DFT results

Crystal, Case, Functional, ⁶⁹Ga quadrupole coupling constant [MHz], ∫(ρ↑ − ρ↓) dV over the atom's Voronoi cell [electrons]
wurtzite GaN, "V_Ga-B_Ga associate, charge -2, spin 1/2, about C1 symmetry, nucleus: Ga with 4 N at 1.92 to 2.00 Å, 3.26 Å from the atom with the most spin", PBEsol on HSE06 geometries, -7.14, -0.001